First-principles data

## B at the Σ11 STGB (boundary plane (113), tilt axis [1$\bar{1}$0]) in fcc Rh, interstitial, 2.78 solute atoms per nm²
r²SCAN results
shortest B-Rh distance: 2.08 Å
Bader charge of the B solute: 0.21 e
expansion normal to the boundary, relative to the clean one: 0.11 Å